Relaxed structures from a DFT study of these cases:
- an O vacancy with added 2 F near the interface of orthorhombic Hf0.5Zr0.5O2(100) on amorphous SiO2
- an O vacancy near the interface of orthorhombic Hf0.5Zr0.5O2(100) on amorphous SiO2

They can include metastable forms and reference structures, such as a clean host or a free molecule. Learned potentials proposed many of the starting structures, and made any amorphous part.

A periodic cell (F2Hf25O173Si37Zr25), relaxed in r2SCAN:
262
Lattice="11.3069 0 0 0.0483 11.343 0 0 0 25.8547" pbc="T T T"
O 11.186 10.263 0.052
O 6.704 1.082 0.224
O 2.879 5.989 0.164
O 4.963 7.632 0.208
O 7.279 8.837 0.216
O 9.294 1.91 0.324
O 0.358 6.781 0.291
O 4.85 4.103 0.422
O 2.455 10.899 0.368
Hf 1.096 4.975 0.947
Zr 2.42 1.851 0.954
Zr 9.112 4.141 0.974
Hf 3.566 9.261 0.996
Zr 11.296 8.595 1.194
Zr 4.65 5.835 1.304
Zr 6.832 10.673 1.279
Hf 5.902 2.793 1.406
Hf 8.233 7.407 1.382
Hf 10.467 0.621 1.451
O 8.8 10.759 1.74
O 4.24 1.61 1.787
O 10.919 3.706 1.845
O 6.609 6.198 1.848
O 1.876 8.455 1.854
O 2.033 3.434 2.437
O 5.298 10.109 2.388
O 0.943 1.111 2.471
O 7.696 3.339 2.464
O 8.907 5.632 2.585
O 4.174 7.933 2.638
O 9.898 7.948 2.552
O 3.208 5.611 2.673
O 11.045 10.249 2.696
O 6.479 1.038 2.772
O 0.704 6.17 2.923
O 7.473 8.724 2.927
O 5.292 4.066 3.017
O 9.799 1.631 3.127
O 3.006 10.757 3.067
Zr 4.588 0.533 3.63
Zr 0.272 2.878 3.629
Zr 2.436 7.367 3.616
Zr 7.075 5.147 3.665
Zr 9.274 9.727 3.724
Hf 7.956 1.84 4.034
Hf 3.433 4.117 4.036
Hf 10.32 6.335 4.019
Hf 5.651 8.629 3.955
Hf 1.258 10.916 4.001
O 3.507 2.029 4.471
O 10.346 4.275 4.516
O 5.832 6.572 4.457
O 1.248 8.822 4.493
O 8.102 11.128 4.524
O 5.081 10.375 5.038
O 0.523 1.324 5.065
O 7.308 3.595 5.077
O 2.763 5.861 5.132
O 9.586 8.13 5.053
O 1.688 3.601 5.236
O 8.485 5.869 5.219
O 6.203 1.332 5.35
O 3.954 8.128 5.257
O 10.729 10.422 5.292
O 4.696 4.298 5.721
O 0.191 6.559 5.722
O 6.979 8.847 5.658
O 2.48 11.125 5.742
O 9.185 2.052 5.771
Zr 2.329 1.851 6.306
Zr 9.133 4.124 6.306
Zr 4.598 6.393 6.286
Zr 0.092 8.676 6.286
Zr 6.879 10.929 6.297
Hf 10.395 0.68 6.637
Hf 8.145 7.476 6.592
Hf 3.669 9.73 6.622
Hf 5.888 2.923 6.669
Hf 1.388 5.188 6.666
O 6.458 6.275 7.1
O 1.952 8.592 7.12
O 4.157 1.784 7.193
O 10.976 4.017 7.172
O 8.713 10.879 7.157
O 9.915 8.011 7.646
O 0.86 1.191 7.665
O 7.662 3.478 7.728
O 3.175 5.714 7.703
O 5.423 10.291 7.671
O 8.811 5.745 7.843
O 2.025 3.452 7.93
O 4.309 8.036 7.867
O 11.065 10.284 7.869
O 6.544 1.226 7.975
O 0.784 6.33 8.348
O 7.54 8.62 8.315
O 9.799 1.789 8.444
O 5.278 4.013 8.417
O 3.073 10.858 8.4
Zr 6.988 5.269 8.914
Zr 2.53 7.518 8.885
Zr 9.227 9.819 8.913
Zr 4.775 0.691 8.977
Zr 0.212 2.956 8.974
Hf 10.237 6.501 9.182
Hf 1.232 10.93 9.196
Hf 3.46 4.119 9.333
Hf 5.738 8.774 9.294
Hf 7.966 1.965 9.353
O 5.751 6.674 9.675
O 1.235 8.872 9.655
O 10.334 4.427 9.806
O 8.166 11.293 9.871
O 3.543 2.034 9.974
O 0.615 1.31 10.241
O 9.646 8.24 10.244
O 2.792 5.911 10.25
O 5.174 10.518 10.28
O 7.355 3.755 10.411
O 8.459 6.046 10.415
O 10.71 10.503 10.439
O 3.934 8.272 10.541
O 6.2 1.522 10.634
O 1.642 3.65 10.588
O 7.055 8.992 10.949
O 4.704 4.353 11.044
O 0.055 6.652 10.998
O 9.22 2.245 11.166
O 2.288 10.936 11.164
Zr 4.543 6.476 11.438
Zr 2.254 1.673 11.542
Zr 9.096 4.339 11.501
Zr 0.18 8.762 11.465
Zr 6.822 11.023 11.668
Hf 10.185 0.552 11.823
Hf 1.329 5.402 11.809
Hf 8.304 7.634 11.854
Hf 5.966 3.097 12.096
O 6.465 6.448 12.165
O 1.888 8.301 12.273
Hf 3.424 9.583 12.29
O 10.964 4.103 12.457
O 8.575 11.159 12.524
O 3.11 5.904 12.821
O 3.596 1.112 12.934
O 0.39 1.647 12.859
O 9.955 8.283 12.905
O 8.853 5.878 13.019
O 2.083 3.429 13.148
O 11.081 10.416 13.051
O 5.229 10.454 13.085
O 6.199 1.322 13.156
O 7.519 3.874 13.191
O 4.696 7.836 13.169
Si 0.462 3.137 13.447
O 7.363 8.368 13.548
O 4.683 3.519 13.611
Si 6.176 7.32 13.577
O 0.899 5.963 13.736
Si 4.886 0.572 13.775
Si 7.856 5.201 14.134
Si 10.424 9.329 14.081
O 2.755 9.941 14.156
Si 2.377 6.203 14.303
Si 3.284 3.602 14.359
O 6.553 6.096 14.621
O 0.393 8.713 14.844
F 10.037 1.812 14.855
F 0.311 3.571 14.929
O 2.981 4.965 15.16
O 2.666 7.512 15.174
Si 1.967 8.976 15.167
O 9.292 9.618 15.208
O 4.784 0.703 15.399
O 2.885 2.41 15.392
O 8.699 4.905 15.478
O 0.184 0.085 16.029
Si 10.619 1.399 16.289
Si 4.076 1.852 16.33
O 9.487 7.285 16.383
O 5.035 3.168 16.514
Si 9.384 5.713 16.716
Si 9.259 8.87 16.666
O 1.895 9.545 16.703
O 9.259 1.094 17.085
O 0.184 2.472 17.133
O 10.768 4.97 17.093
Si 0.587 10.347 17.206
O 7.444 3.003 17.399
O 7.838 9.092 17.473
O 10.549 9.451 17.484
O 3.6 1.408 17.822
Si 5.98 3.574 17.756
Si 8.527 2.081 18.138
Si 10.979 3.697 18.081
O 6.049 5.152 18.136
O 8.581 5.54 18.088
O 0.92 11.217 18.535
O 9.646 3.067 18.787
Si 7.076 8.849 18.917
O 5.441 2.762 19.038
Si 7.301 5.764 19.004
O 7.78 1.094 19.157
O 5.451 8.978 19.157
Si 4.168 1.814 19.31
O 0.67 4.167 19.256
O 7.314 7.324 19.349
O 1.159 6.799 19.631
O 10.018 11.203 19.907
O 7.75 9.881 19.959
Si 0.27 10.873 19.978
O 4.642 0.484 20.075
O 0.499 9.297 20.135
Si 8.448 11.316 20.144
Si 1.119 5.314 20.295
O 3.045 8.576 20.314
O 3.21 2.591 20.381
O 7.432 4.958 20.389
Si 1.502 8.117 20.527
Si 4.645 8.695 20.564
O 2.617 5.049 20.822
O 0.859 0.385 21.173
O 5.043 4.264 21.214
O 5.179 7.368 21.336
Si 3.515 3.851 21.396
O 8.143 0.551 21.606
O 0.188 5.38 21.635
O 4.957 9.866 21.646
Si 4.624 0.102 21.656
Si 6.561 4.495 21.666
O 1.098 7.797 22.063
O 7.222 3.106 22.152
O 3.203 0.4 22.311
O 5.724 0.956 22.48
Si 7.234 1.53 22.482
Si 1.635 0.617 22.559
O 6.496 5.661 22.801
Si 0.466 6.491 22.802
Si 5.474 6.929 22.873
O 3.289 3.652 22.994
O 1.336 2.094 23.153
O 4.102 6.593 23.646
O 10.416 6.697 23.655
O 6.187 8.135 23.722
O 1.22 10.885 23.69
O 8.019 1.406 23.884
O 1.624 6.109 23.852
Si 2.454 2.827 24.117
Si 2.83 6.881 24.64
O 3.276 1.718 24.944
O 2.681 8.424 25.111
Si 5.9 8.648 25.215
Si 10.201 6.434 25.258
Si 1.137 11.089 25.275
Si 7.896 1.927 25.364
O 1.847 3.574 25.48
O 10.685 4.79 25.538
O 5.222 10.077 25.586
O 7.41 3.431 25.701
O 0.589 1.215 25.795
O 8.644 5.902 25.808
O 9.7 7.981 25.837

A periodic cell (F2Hf25O173Si37Zr25), relaxed in r2SCAN:
262
Lattice="11.3069 0 0 0.0483 11.343 0 0 0 25.8547" pbc="T T T"
O 9.682 7.992 0.013
O 11.184 10.268 0.029
O 6.736 1.055 0.131
O 2.876 6.002 0.177
O 4.939 7.64 0.23
O 9.31 1.864 0.255
O 0.338 6.777 0.324
O 7.26 8.833 0.253
O 4.89 4.117 0.382
O 2.443 10.915 0.37
Zr 9.11 4.112 0.931
Hf 1.089 4.966 0.944
Zr 2.42 1.837 0.956
Hf 3.556 9.302 1.072
Zr 11.294 8.607 1.194
Hf 5.914 2.77 1.338
Zr 4.648 5.827 1.304
Zr 6.836 10.692 1.267
Hf 10.463 0.608 1.432
Hf 8.231 7.396 1.405
O 8.799 10.733 1.732
O 4.256 1.591 1.766
O 10.914 3.673 1.809
O 6.598 6.195 1.852
O 1.861 8.44 1.879
O 7.688 3.316 2.407
O 2.026 3.412 2.429
O 5.322 10.081 2.399
O 0.939 1.086 2.454
O 8.898 5.604 2.574
O 9.915 7.923 2.564
O 6.488 1.019 2.728
O 3.21 5.583 2.672
O 4.159 7.916 2.661
O 11.037 10.235 2.684
O 0.702 6.112 2.93
O 5.288 4.028 2.984
O 7.487 8.671 2.965
O 3.013 10.72 3.017
O 9.783 1.617 3.097
Zr 4.604 0.508 3.617
Zr 0.261 2.853 3.614
Zr 7.062 5.114 3.646
Zr 2.422 7.326 3.625
Zr 9.271 9.695 3.727
Hf 7.948 1.812 4.013
Hf 3.43 4.077 4.022
Hf 10.307 6.297 4.014
Hf 5.651 8.588 3.963
Hf 1.26 10.882 3.981
O 3.492 1.984 4.444
O 10.327 4.235 4.503
O 5.821 6.527 4.46
O 1.241 8.793 4.494
O 8.088 11.1 4.517
O 0.505 1.283 5.024
O 7.294 3.554 5.049
O 5.063 10.337 5.028
O 2.752 5.814 5.13
O 9.568 8.091 5.06
O 1.677 3.557 5.225
O 8.47 5.828 5.218
O 6.175 1.295 5.321
O 3.943 8.082 5.263
O 10.715 10.382 5.272
O 9.164 2.013 5.749
O 4.686 4.251 5.708
O 0.185 6.521 5.712
O 6.96 8.809 5.672
O 2.475 11.082 5.711
Zr 2.303 1.804 6.288
Zr 9.105 4.083 6.301
Zr 4.572 6.349 6.288
Zr 0.073 8.632 6.279
Zr 6.85 10.891 6.292
Hf 10.364 0.633 6.612
Hf 8.123 7.427 6.598
Hf 3.65 9.682 6.617
Hf 5.859 2.877 6.66
Hf 1.366 5.137 6.662
O 6.428 6.231 7.104
O 1.928 8.557 7.125
O 4.136 1.739 7.182
O 10.95 3.975 7.153
O 8.68 10.831 7.169
O 0.825 1.131 7.597
O 9.893 7.955 7.65
O 7.624 3.432 7.714
O 3.148 5.659 7.704
O 5.401 10.236 7.661
O 8.774 5.694 7.85
O 11.036 10.222 7.836
O 1.995 3.394 7.934
O 4.277 7.985 7.869
O 6.528 1.157 7.967
O 0.75 6.266 8.342
O 7.512 8.566 8.329
O 9.768 1.749 8.409
O 5.237 3.953 8.415
O 3.059 10.825 8.377
Zr 6.931 5.226 8.921
Zr 2.502 7.447 8.892
Zr 9.219 9.743 8.896
Zr 4.743 0.654 8.97
Zr 0.173 2.897 8.955
Hf 10.21 6.428 9.194
Hf 1.217 10.845 9.16
Hf 7.936 1.927 9.342
Hf 5.698 8.714 9.297
Hf 3.418 4.06 9.354
O 1.196 8.78 9.647
O 5.691 6.624 9.687
O 10.285 4.363 9.806
O 3.55 1.985 10.024
O 8.267 11.271 9.972
O 0.654 1.244 10.112
O 2.729 5.85 10.266
O 9.598 8.165 10.251
O 5.147 10.474 10.262
O 7.291 3.698 10.402
O 8.405 5.979 10.423
O 10.703 10.407 10.385
O 6.186 1.46 10.618
O 1.62 3.567 10.614
O 3.885 8.237 10.558
O 4.666 4.342 11.038
O 0.028 6.566 11.008
O 7.012 8.945 10.954
O 9.175 2.2 11.101
O 2.223 10.84 11.124
Zr 2.164 1.579 11.548
Zr 9.017 4.273 11.504
Zr 4.444 6.444 11.466
Zr 0.146 8.681 11.454
Hf 9.958 0.406 11.711
Zr 6.729 10.96 11.681
Hf 1.242 5.27 11.859
Hf 8.238 7.564 11.856
Hf 5.856 3.041 12.08
O 6.383 6.413 12.169
O 1.84 8.257 12.314
O 10.91 4.051 12.414
Hf 3.339 9.569 12.351
O 0.286 1.413 12.624
O 8.445 11.069 12.617
O 3.015 5.796 12.862
O 9.914 8.15 12.908
O 3.43 0.835 12.985
O 8.767 5.786 13.02
O 10.974 10.313 12.977
O 6.054 1.264 13.121
O 5.208 10.351 13.125
O 7.338 3.841 13.222
O 4.607 7.766 13.209
O 1.76 3.224 13.271
Si 0.021 2.813 13.365
O 4.397 3.319 13.496
Si 6.101 7.271 13.587
O 7.308 8.296 13.559
Si 4.799 0.47 13.795
F 9.766 2.488 13.797
O 0.784 5.86 13.789
Si 10.354 9.248 14.039
Si 7.762 5.151 14.15
O 2.723 9.831 14.25
Si 3.05 3.433 14.347
Si 2.267 6.081 14.344
O 6.463 6.047 14.637
O 0.319 8.706 14.87
F 0.312 2.672 15.09
O 2.831 4.805 15.175
O 2.544 7.382 15.241
Si 1.896 8.87 15.226
O 9.221 9.573 15.151
O 4.789 0.649 15.422
O 2.853 2.287 15.488
O 8.645 4.942 15.495
O 0.439 0.225 16.04
Si 11.249 1.686 16.403
Si 4.12 1.809 16.364
O 9.534 7.294 16.445
O 9.657 1.705 16.537
O 5.081 3.126 16.532
Si 9.219 8.883 16.628
Si 9.403 5.706 16.713
O 1.806 9.452 16.77
O 10.792 4.894 17.001
Si 0.567 10.385 17.203
O 7.529 3.011 17.307
O 7.795 9.094 17.418
O 10.452 9.615 17.422
O 0.661 2.599 17.496
Si 6.07 3.533 17.745
Si 8.761 2.147 17.828
O 3.687 1.382 17.878
O 6.143 5.106 18.149
O 8.681 5.526 18.136
Si 11.094 3.805 18.177
O 0.81 11.297 18.525
O 8.23 0.831 18.576
O 9.758 3.053 18.741
Si 7.095 8.879 18.893
O 5.605 2.691 19.045
Si 7.37 5.771 19.017
O 5.486 9.037 19.189
Si 4.272 1.822 19.346
O 7.331 7.344 19.297
O 0.639 4.396 19.369
O 1.344 6.923 19.725
O 7.821 9.928 19.889
Si 8.468 0.035 19.965
Si 0.319 10.936 20.028
O 4.705 0.501 20.143
O 0.573 9.363 20.108
O 10.077 11.223 20.225
O 3.323 2.651 20.385
O 7.504 5.039 20.442
Si 1.188 5.465 20.412
O 3.117 8.776 20.448
Si 1.595 8.252 20.618
Si 4.728 8.793 20.626
O 2.645 5.077 20.946
O 1.041 0.451 21.132
O 7.905 0.93 21.162
O 5.105 4.356 21.185
Si 3.599 3.89 21.433
O 5.203 7.427 21.358
Si 4.71 0.144 21.73
Si 6.599 4.61 21.708
O 0.194 5.558 21.684
O 5.142 9.929 21.709
O 1.121 7.956 22.142
O 7.232 3.256 22.291
O 3.284 0.367 22.393
Si 7.239 1.658 22.413
Si 1.72 0.648 22.573
O 5.745 1.067 22.556
O 6.508 5.759 22.845
Si 0.471 6.642 22.863
Si 5.47 7.006 22.906
O 3.425 3.654 23.032
O 1.434 2.136 23.14
O 4.091 6.66 23.658
O 10.41 6.802 23.694
O 1.22 10.923 23.671
O 8.109 1.362 23.751
O 6.174 8.206 23.755
O 1.623 6.191 23.883
Si 2.539 2.848 24.136
Si 2.836 6.937 24.683
O 3.326 1.723 24.967
O 2.662 8.47 25.161
Si 7.936 1.885 25.254
Si 10.19 6.448 25.279
Si 5.876 8.668 25.259
Si 1.136 11.098 25.262
O 1.886 3.584 25.478
O 10.687 4.797 25.509
O 7.448 3.391 25.605
O 5.204 10.096 25.629
O 0.595 1.227 25.778
O 8.64 5.899 25.812

A periodic cell (F2Hf25O173Si37Zr25), relaxed in r2SCAN:
262
Lattice="11.3069 0 0 0.0483 11.343 0 0 0 25.8547" pbc="T T T"
O 2.888 6.043 0.045
O 9.714 7.995 0.029
O 11.234 10.256 0.093
O 6.734 1.094 0.185
O 0.407 6.818 0.244
O 4.991 7.675 0.227
O 9.32 1.883 0.273
O 7.305 8.862 0.263
O 4.876 4.124 0.39
O 2.495 10.964 0.395
Zr 2.436 1.865 0.946
Zr 9.139 4.143 0.939
Hf 1.138 5.026 0.955
Hf 3.602 9.333 1.07
Zr 11.313 8.579 1.235
Zr 4.638 5.863 1.251
Zr 6.849 10.71 1.284
Hf 10.474 0.608 1.449
Hf 5.913 2.795 1.363
Hf 8.235 7.396 1.397
O 4.257 1.606 1.788
O 10.946 3.716 1.818
O 6.599 6.183 1.835
O 8.809 10.751 1.754
O 1.907 8.461 1.853
O 7.694 3.326 2.424
O 2.036 3.398 2.446
O 5.328 10.088 2.404
O 0.949 1.085 2.472
O 3.145 5.58 2.567
O 8.905 5.611 2.572
O 9.9 7.93 2.577
O 4.19 7.9 2.656
O 11.041 10.236 2.713
O 6.488 1.028 2.752
O 0.684 6.186 2.894
O 5.281 4.052 2.994
O 7.488 8.672 2.971
O 3.027 10.718 3.049
O 9.797 1.636 3.104
Zr 4.609 0.514 3.638
Zr 0.267 2.851 3.615
Zr 7.066 5.118 3.64
Zr 2.442 7.345 3.612
Zr 9.274 9.696 3.743
Hf 7.956 1.817 4.021
Hf 3.428 4.085 3.987
Hf 10.306 6.308 4.021
Hf 5.663 8.592 3.972
Hf 1.269 10.887 3.998
O 3.505 1.997 4.462
O 10.342 4.247 4.505
O 5.827 6.53 4.458
O 1.252 8.79 4.489
O 8.097 11.103 4.53
O 7.3 3.556 5.05
O 5.076 10.337 5.047
O 0.515 1.284 5.053
O 2.771 5.812 5.075
O 9.581 8.09 5.075
O 1.681 3.561 5.212
O 8.476 5.829 5.215
O 6.182 1.292 5.329
O 3.95 8.083 5.265
O 10.731 10.376 5.291
O 4.683 4.246 5.702
O 0.202 6.52 5.705
O 6.973 8.804 5.683
O 2.482 11.077 5.734
O 9.177 2.006 5.756
Zr 2.315 1.81 6.293
Zr 9.114 4.078 6.298
Zr 4.587 6.337 6.276
Zr 0.091 8.628 6.29
Zr 6.86 10.891 6.306
Hf 10.377 0.625 6.631
Hf 1.373 5.127 6.641
Hf 8.139 7.421 6.604
Hf 3.657 9.673 6.636
Hf 5.856 2.873 6.655
O 6.443 6.221 7.097
O 1.941 8.533 7.128
O 4.142 1.722 7.2
O 10.96 3.966 7.155
O 8.698 10.806 7.171
O 0.844 1.125 7.642
O 7.629 3.421 7.702
O 3.148 5.652 7.663
O 9.915 7.941 7.664
O 5.418 10.219 7.69
O 8.798 5.681 7.848
O 2.012 3.384 7.899
O 4.289 7.967 7.878
O 11.059 10.211 7.857
O 6.525 1.145 7.962
O 0.761 6.247 8.339
O 7.528 8.535 8.342
O 9.77 1.733 8.412
O 5.246 3.954 8.405
O 3.065 10.796 8.399
Zr 0.194 2.877 8.945
Zr 6.953 5.214 8.907
Zr 2.517 7.4 8.889
Zr 9.239 9.715 8.905
Zr 4.742 0.63 8.993
Hf 10.236 6.405 9.211
Hf 1.226 10.849 9.201
Hf 7.937 1.904 9.324
Hf 3.436 4.019 9.338
Hf 5.714 8.685 9.304
O 5.696 6.596 9.678
O 1.245 8.761 9.672
O 10.295 4.342 9.816
O 8.248 11.238 9.923
O 3.513 1.961 10.004
O 0.57 1.222 10.198
O 2.76 5.792 10.243
O 9.638 8.136 10.282
O 5.119 10.427 10.312
O 7.303 3.679 10.372
O 8.417 5.977 10.416
O 10.718 10.359 10.399
O 1.562 3.534 10.523
O 6.182 1.421 10.596
O 3.89 8.191 10.579
O 4.676 4.276 11.047
O 0.086 6.523 11.034
O 7.033 8.904 10.955
O 9.143 2.159 11.118
O 2.229 10.849 11.137
Zr 9.014 4.261 11.481
Zr 4.481 6.382 11.463
Zr 0.213 8.641 11.467
Zr 2.147 1.637 11.601
Hf 10.052 0.419 11.694
Zr 6.798 10.934 11.657
Hf 1.242 5.127 11.883
Hf 8.29 7.554 11.873
Hf 5.91 2.993 12.086
O 6.435 6.392 12.149
Hf 3.442 9.59 12.23
O 1.874 8.354 12.421
O 10.831 3.95 12.512
O 8.554 10.93 12.542
O 0.287 1.455 12.748
O 2.99 5.821 12.794
O 3.565 0.861 12.902
O 2.112 3.269 13.019
O 8.809 5.795 13.013
O 10.009 8.136 12.989
O 11.066 10.335 12.98
O 6.179 1.202 13.117
O 5.279 10.315 13.094
O 7.435 3.82 13.155
O 4.652 7.711 13.206
Si 11.016 2.727 13.545
O 4.657 3.352 13.598
Si 6.145 7.232 13.575
O 7.354 8.262 13.575
Si 4.883 0.436 13.769
O 0.788 5.816 13.784
F 9.542 2.214 13.896
Si 10.34 9.342 14.008
Si 7.803 5.116 14.12
O 2.933 9.862 14.238
Si 3.19 3.414 14.257
Si 2.284 6.007 14.292
O 6.508 6.003 14.618
F 0.3 3.085 14.938
O 2.929 4.778 15.105
O 0.389 9.042 15.056
O 2.575 7.324 15.157
Si 2.175 8.856 15.169
O 9.238 9.633 15.153
O 4.837 0.59 15.397
O 2.932 2.26 15.376
O 8.664 4.831 15.461
O 0.562 0.082 16.265
Si 4.148 1.776 16.306
O 9.395 7.258 16.26
O 5.168 3.042 16.488
Si 9.399 5.675 16.639
Si 9.106 8.821 16.572
Si 0.467 9.853 16.596
O 9.788 1.44 16.816
O 1.968 9.275 16.763
O 10.847 5.004 16.922
Si 0.032 1.234 17.271
O 0.758 2.67 17.383
O 7.6 2.89 17.352
O 7.711 9.097 17.36
O 10.444 9.393 17.388
Si 6.131 3.446 17.713
O 3.668 1.399 17.829
Si 8.854 2.112 17.959
Si 11.196 3.878 18.048
O 6.185 5.032 18.058
O 8.701 5.551 18.077
O 0.153 0.59 18.74
O 9.859 3.168 18.688
Si 6.979 8.849 18.832
O 8.344 0.905 18.885
Si 7.367 5.738 18.94
O 5.603 2.671 19.03
O 0.721 4.518 19.242
O 7.241 7.312 19.176
O 5.38 9.011 19.153
Si 4.236 1.85 19.306
O 1.336 7.055 19.617
O 0.919 9.669 19.702
O 7.668 9.886 19.843
O 4.628 0.526 20.119
Si 0.171 11.045 20.068
Si 8.481 11.237 20.132
O 3.292 2.718 20.324
Si 1.215 5.589 20.308
O 7.497 5.037 20.38
Si 1.555 8.411 20.477
O 9.964 10.754 20.484
O 3.131 8.716 20.603
Si 4.734 8.805 20.655
O 2.666 5.185 20.865
O 5.094 4.378 21.179
O 0.824 0.495 21.261
O 7.857 0.703 21.372
Si 3.564 3.959 21.378
O 5.327 7.473 21.357
O 0.214 5.697 21.579
Si 4.643 0.182 21.707
Si 6.607 4.598 21.657
O 5.146 9.983 21.698
O 0.775 8.217 21.899
O 7.243 3.218 22.184
O 3.19 0.369 22.323
Si 7.168 1.638 22.454
Si 1.645 0.661 22.619
O 5.631 1.147 22.553
Si 0.402 6.841 22.724
O 6.563 5.738 22.813
Si 5.561 7.017 22.896
O 3.333 3.716 22.974
O 1.392 2.146 23.201
O 4.171 6.704 23.637
O 1.663 6.529 23.661
O 10.394 6.831 23.657
O 1.231 10.911 23.726
O 8.031 1.404 23.803
O 6.269 8.206 23.763
Si 2.526 2.891 24.127
Si 2.88 7.045 24.598
O 3.348 1.784 24.953
O 2.769 8.563 25.136
Si 10.222 6.472 25.249
Si 7.928 1.922 25.302
Si 5.932 8.695 25.251
Si 1.167 11.097 25.309
O 1.889 3.623 25.485
O 10.718 4.835 25.518
O 7.451 3.43 25.645
O 5.263 10.127 25.622
O 0.607 1.228 25.803
O 8.663 5.916 25.796
